First-principles data

[vdW-DF2] Co1 Cr3, (001)-oriented film, ~8 Å slab cut parallel to the {110} planes of the cubic parent structure (remark: doubtful): work function = 5.1 eV
[r²SCAN] La3Al3Si [Imm2], (010) surface, 8.8 Å film: work function = 3.4 eV
[EV93] cubic Ba1 In1 Mg1 Sr1 [F-43m], (110) slab, 5.8 Å slab: work function = 2.3 eV
[r²SCAN] RhPd2Cu5 [I4/mmm], (100) surface, 5.7 Å film: work function = 4.9 eV
[HSE] monoclinic Ag1 Sb1 Se3 [C2/m], (100) slab, 13.6 Å slab: work function = 5.4 eV
[GGA-PBEsol] Ba1 Ge1 Ni1, (001)-oriented film, thickness ≈ 8 Å, indices referred to the ordered cell, Si substituted for the outermost Ge: work function = 4.0 eV
[r²SCAN] monoclinic Nb2 Ru5 Ti3 [P2/m], (110) slab, 11.2 Å slab: work function = 3.7 eV
[GGA-PBEsol] orthorhombic C5 Ta2 Ti3 [Immm], (010) slab, 4.4 Å slab: work function = 3.6 eV